With r²SCAN, we obtain for the neutral C vacancy in vanadium carbide V<sub>2</sub>C [P-3m1, trigonal] a M<sub>tot</sub>(with vacancy) − M<sub>tot</sub>(pristine) of 0.00 Bohr magnetons. Calculations on monoclinic CeTaO<sub>4</sub> [P2<sub>1</sub>/c, monoclinic] with r²SCAN yield a modulus of elasticity in shear of 61 GPa and a Young's modulus (Y) of 161 GPa.